At the PBEsol level, ordered Ge0.2Si0.8C in #119 shows a bulk modulus of 215 GPa.

At the r²SCAN level, Mn6N in P-31m shows a lattice constant a of 4.417 Å, a lattice constant c of 4.062 Å, a density of 8.316 g/cm³, a mean distance to the nearest neighbour of 1.855 Å, a shortest distance from N to its first shell of neighbours of 1.855 Å and a longest distance from N to its first shell of neighbours of 1.855 Å.

At the r²SCAN level, Mg4Zn2S4TeSe in Cm shows a volume of 23.7 Å³ per atom.

At the PET-OMAD-S+D3(BJ) (machine-learned potential) level, Ag2HfCl6 in #162 shows an elastic constant C44 of 4.24 GPa and a Poisson's ratio (Hill average) of 0.362.

According to LC-ωPBE, Sn6STe5 in #164 has a theoretical band gap of 3.50 eV.

According to r²SCAN, Fe5MoGe2 in #115 has a density of states within about 0.4 eV of the Fermi level of 0.605 states/eV per atom, a spin polarisation near the Fermi level of 0.78 %, a highest zone-centre vibration of the computed cell of 318.7 cm⁻¹ and a largest spin moment on one atom of 2.832 μB.

According to PBEsol, Ti3Pt2Ga in #123 has a lowest optical phonon at the zone centre (negative if imaginary) of 68.86 cm⁻¹.

At the BEEF-vdW level, ordered Ta0.5Nb0.5WMo4 in #2 (under biaxial strain of +2.4% in the (100) plane) shows a theoretical band gap of 0.00 eV.